{"formula": "YCuSnSe2S", "sg": "Cc, monoclinic", "case": "(100) biaxial strain, ε = +1.2%", "xc": "r2SCAN meta-GGA", "longest distance from Cu to its first shell of neighbours [Å]": 2.603, "strain normal to the (100) plane [%]": -0.566}
{"formula": "CuIr3", "sg": "Cmmm, orthorhombic", "xc": "DFT (PBEsol)", "longest distance from Cu to its first shell of neighbours [Å]": 2.685}
{"formula": "ordered CuBS1.5Se0.5", "sg": "C2, monoclinic", "case": "(001) biaxial strain, ε = +1%", "xc": "r2SCAN meta-GGA", "longest distance from Cu to its first shell of neighbours [Å]": 2.384, "strain normal to the (001) plane [%]": -0.741}
{"formula": "TaRuNiCu", "sg": "Pmmm, orthorhombic", "xc": "r2SCAN meta-GGA", "longest distance from Cu to its first shell of neighbours [Å]": 2.745}
{"formula": "Cu2HgGeS2Te2", "sg": "Fmm2, orthorhombic", "case": "(010) biaxial strain, ε = +0.8%", "xc": "r2SCAN meta-GGA", "longest distance from Cu to its first shell of neighbours [Å]": 2.585, "strain normal to the (010) plane [%]": -0.514}
{"formula": "Cu2ZnSiSe2Te2", "sg": "Fmm2, orthorhombic", "case": "uniaxial [001] strain of -2%", "xc": "r2SCAN meta-GGA", "longest distance from Cu to its first shell of neighbours [Å]": 2.537, "mean transverse strain [%]": 0.759}
{"formula": "Cu5Ga", "sg": "Cmmm, orthorhombic", "case": "(001) biaxial strain, ε = +2%", "xc": "r2SCAN meta-GGA", "longest distance from Cu to its first shell of neighbours [Å]": 2.624, "strain normal to the (001) plane [%]": -2.863}
{"formula": "HfRhNiCu", "sg": "Pmmm, orthorhombic", "case": "(001) biaxial strain, ε = -1.6%", "xc": "r2SCAN meta-GGA", "longest distance from Cu to its first shell of neighbours [Å]": 2.773, "strain normal to the (001) plane [%]": 1.676}